Simulation summary

m-HfO2, N–F defect pair (N_i–F_O), charge +1, spin 1/2, on the O site with 3 Hf at a mean 2.08 Å, about C1 symmetry, nucleus: O with 1 N at 1.39 Å and 3 Hf at 2.16 to 2.31 Å, 1.39 Å from the atom with the most spin by HSE06 (remark: this charge is never the stable one) -> principal ¹⁷O hyperfine value (smallest in size) 11.8 MHz, principal ¹⁷O hyperfine value (middle in size) 15.7 MHz, principal ¹⁷O hyperfine value (largest in size) -86.7 MHz, core-polarization part of the isotropic ¹⁷O hyperfine coupling 26.4 MHz
α-quartz SiO2 [P3221], As–Al defect pair (As_Si–Al_Si), charge -1, spin 1/2, about C1 symmetry, nucleus: O with 1 As at 1.69 Å and 1 Al at 1.75 Å, 1.69 Å from the atom with the most spin by HSE06 (remark: this charge is never the stable one) -> principal ¹⁷O hyperfine value (smallest in size) -4.61 MHz, principal ¹⁷O hyperfine value (middle in size) -4.86 MHz, principal ¹⁷O hyperfine value (largest in size) -39.8 MHz, core-polarization part of the isotropic ¹⁷O hyperfine coupling 8.55 MHz